Simulation summary

| formula | space group | system | functional | remark | average Poisson strain [%] |
|---|---|---|---|---|---|
| YScN2 | P4/mmm, #123 | +2% uniaxial strain along [110] | PBEsol | - | -0.378 |
| Li4AsH | I4_1/a, #88 | -0.75% uniaxial strain along [001] | PBEsol | - | 0.223 |
| Hf3ZrO8 | I-42m | -3% uniaxial strain along [001] | PBEsol | - | 0.360 |
| W3MoS6Se2 | P3m1, #156 | +1.5% uniaxial strain along [11-20] | PBE+D3(BJ) | - | -0.256 |
| hafnium nitride | P6_3/mmc, #194 | -1.6% uniaxial strain along [0001] | PBE | - | 0.296 |
| 27R-silicon carbide | R3m, #160 | +2% uniaxial strain along [1-100] | PBEsol | - | -0.287 |
| Fe2SeTe | P4/nmm, #129 | +2% uniaxial strain along [110] | PBE+D3(BJ) | - | -0.544 |
| LaRu3SiSb | P-6m2, #187 | -0.8% uniaxial strain along [1-100] | PBEsol | - | 0.235 |
| In6PAs4Sb | R3, #146 | -1% uniaxial strain along [1-100] | PBE | - | 0.280 |
| AuSbS2 | P4mm, #99 | -1.2% uniaxial strain along [110] | PBE+D3(BJ) | - | 0.407 |
| Sr2TiSnO6 | I4/m | +1.5% uniaxial strain along [001] | PBEsol | - | -0.444 |
| Tl-2201 | I4/mmm, #139 | -0.5% uniaxial strain along [001] | PBEsol | doubtful | 0.190 |
| Cd4HgS5 | P3m1, #156 | -0.8% uniaxial strain along [0001] | PBEsol | - | 0.266 |
| SrSnBi2 | I4/mmm, #139 | +0.8% uniaxial strain along [110] | PBEsol | - | -0.288 |
| Hf2WMo3N6 | P3m1, #156 | +0.8% uniaxial strain along [0001] | r²SCAN | - | -0.229 |
| MnFeNi | P3m1 | -0.75% uniaxial strain along [0001] | PBEsol | - | 0.146 |